PBEsol predicts that cubic Rh2ZnAl (space group Fm-3m, No. 225) (-1% [001] uniaxial strain) has a lowest optical phonon at the zone centre (negative if imaginary) of 198.7 cm⁻¹.

PBEsol predicts that tetragonal LiAlI4 (space group I-4, No. 82) has an elastic Debye temperature of 91.93 K.

r2SCAN+rVV10 predicts that rhombohedral C (space group R-3m, No. 166) (+1.2% [0001] uniaxial strain) has a lattice constant a of 2.455 Å, a lattice constant c of 20.75 Å, a density of 2.209 g/cm³, a mean distance to the nearest neighbour of 1.418 Å, a shortest distance from C to its first shell of neighbours of 1.418 Å and a longest distance from C to its first shell of neighbours of 1.418 Å. As measured, unstrained C (phase not stated) has a density of 2.25 g/cm³.

r2SCAN+SOC gives tetragonal Ta5MoSi2 (space group P-4m2, No. 115) a density of states within about 0.2 eV of the Fermi level of 0.830 states/eV per atom.